First-principles data

When RbAlMo₂O₈ (No. 164) is calculated with PBE0, the volume is 17.2 Å³/atom. When Ba₃Te₄I₂ (No. 15) is calculated with HSE06, the calculated minimum direct band gap is 1.85 eV. When Mg₄PdO₆ (No. 12) is calculated with r2SCAN, the E_f is -2.31 eV per atom. When the 2% tensile-strained Br–Si₂–Br slab with a sheet electron concentration of 25×10¹² cm⁻² is calculated with LDA (rigid bands), the Stark shift of the band gap is -8 meV, the gate voltage is 1.47 V and the capacitance-equivalent thickness t_CET is 1.40 nm.